ordered Cs₀.₅Rb₀.₅CuF₃ (I422), pressure: 6 GPa
functional: LDA
remark: doubtful
volume: 12.5 Å³/atom

Cd5Cu (Pmmm)
functional: r2SCAN
volume: 19.8 Å³/atom

Cd₂Be₃S₅ (I4̄m2)
functional: r2SCAN
volume: 18.3 Å³/atom

bromoform (CHBr3) (P63), at 8 GPa
functional: rVV10
volume: 17.8 Å³/atom

YMnSb₂ (P4/nmm)
functional: PET-OMat-S (machine-learned potential)
volume: 23.9 Å³/atom

lanthanum stannate pyrochlore, -2% axial strain in the [001] direction
functional: r2SCAN
volume: 13.9 Å³/atom

HfNi2Al5 (I4/mmm), -1.5% biaxial strain in the (001) plane
functional: CHGNet 0.3.0 (machine-learned potential)
volume: 14.5 Å³/atom

TiCoGe (P6̄2m), +1.6% axial strain in the [0001] direction
functional: PBEsol
volume: 13.3 Å³/atom